Simulation summary

The (111) face of beta1-trinickel silicide (film thickness 4.0 Å) was studied in DFT (LDA) (remark: doubtful: it includes the strain energy of another functional's geometry), where its specific surface energy equals 2.36 J m-2.

Within revPBE, the (11-20) surface of HfZrN2 [P-6m2] (9.4 Å film) is found to have a density of electronic states g(E) within roughly 0.2 eV on either side of the Fermi level of 0.500 states/eV per atom.

Within WC, tetragonal La2FeCoSi2 [P-4m2] is found to have a density of electronic states g(E) within roughly 0.4 eV on either side of the Fermi level of 0.606 states/eV per atom.

The (001) surface of Nb5Sb4 [I4/m] (3.6 Å film) was studied in DFT (PBEsol) (remark: doubtful: it includes the strain energy of another functional's geometry), where its specific surface energy equals 1.67 J m-2.

monoclinic Hf3CN2 [P2_1/m] was studied in DFT (r2SCAN), where its lattice constant a equals 5.584 Å, its b-axis lattice constant equals 3.221 Å, its unit-cell parameter c equals 7.881 Å, its ρ equals 13.48 g cm⁻³, its avg. NN distance r_NN equals 2.253 Å and its interaxial angle β in the conventional cell equals 90.03 degrees.

Within HSEsol, a sheet of GeCrTe3 [R-3] (2 layers) is found to have an E_vac − E_VBM of 5.39 eV.

Within DFT (PBEsol), NaLiSr6Ir2O12 [R32] is found to have a ρ of 6.299 g cm⁻³, an avg. NN distance r_NN of 2.147 Å, a lattice constant a of 9.565 Å, a unit-cell parameter c of 11.30 Å, an average nearest-neighbor distance around Li (CN = 6) of 2.265 Å and an average nearest-neighbor distance around Na (CN = 6) of 2.346 Å.

Within DFT (LDA), a two-dimensional (2D) nanosheet of rhombohedral ReAg2Cl6 [R-3] (layer number N = 1) (remark: doubtful) is found to have a vacuum work function of 5.89 eV.